Simulation summary

## cubic Mg$_6$SnS$_8$ (space group Fm-3m)
PET-MAD-S 1.6 (machine-learned potential) results
lowest zone-center optical phonon frequency (negative if imaginary): 111.2 cm^-1